First-principles data

- MgZnO2:Al (Pmc2₁, No. 26) with Al substituting for 3.12% of the Mg (6.6×10²⁰ cm⁻³), ordered alloy, periodic array of neutral dopants, at the undoped r2SCAN lattice, site symmetry m: r²SCAN (remark: not checked against measurements) average Al nearest-neighbor distance 1.792 angstrom, shortest bond length around Al 1.790 angstrom, d_max(Al–NN) 1.794 angstrom, off-site displacement of the aluminum atom 0.02 angstrom, average bond length of the replaced host atom before doping 1.964 angstrom